Computed values

With GGA-PBE, we obtain for a nanosheet of W2TaMoSe8 an alloy formation energy referenced to the corresponding WMoSe4 and WTaSe4 sheets of 7.121 meV/atom.